Computed values

CsSb2Br7 (space group P-1) by r²SCAN+rVV10 shifted to the HSE06 gap => onset of direct absorption at 1 per μm 3.48 eV, calculated onset above band gap 0.05 eV, onset of direct absorption at 10 per μm 3.55 eV, direct absorption at 589 nm 0.00 per μm, efficiency of an ideal solar cell 0.5 μm thick by direct absorption 1.3 %
Fe2SrBa3O9 (space group P-3m1) by HSE => sizes of the largest moments within atomic spheres (Fe) 2.77 μB
GaCu2Ca8 (space group Cm) by r²SCAN => mean Bader basin volume (Ca) 20.8 Å³, mean Bader basin volume (Cu) 56.9 Å³, mean Bader basin volume (Ga) 65.3 Å³
RuSrF6 (space group P-1) by r²SCAN => elastic constant (C11) 79.9 GPa, elastic constant (C12) 37.8 GPa, elastic constant (C13) 35.8 GPa, elastic constant (C22) 87.7 GPa, elastic constant (C23) 37.1 GPa, elastic constant (C33) 78.9 GPa
Ni2V4P3 (space group Amm2) by r²SCAN => shear modulus 110 GPa, Young's modulus 277 GPa, Poisson ratio 0.26, density 6.39 g/cm³, hydrostatic bulk modulus 192 GPa, universal anisotropy index 0.20
Ac2O2Se (space group P-3m1) by r²SCAN => calculated least direct gap 2.86 eV, calculated band gap with spin-orbit coupling 2.60 eV
Au2MgCa8 (space group C2/m) by r²SCAN => elastic constant (C44) 9.9 GPa, elastic constant (C55) 17.3 GPa, elastic constant (C66) 1.1 GPa, elastic constant (C15) -3.5 GPa, elastic constant (C25) -2.3 GPa, elastic constant (C35) 1.4 GPa
In2Pd8Se (space group P4/mmm) by r²SCAN => plasma frequency 2.96 eV, rms Fermi velocity 4.36 ×10⁵ m/s, resistivity times mean free path 28.2 ×10⁻¹⁶ Ω m², lowest plasma frequency 2.86 eV, highest plasma frequency 3.01 eV, resistivity times mean free path along best axis 24.7 ×10⁻¹⁶ Ω m²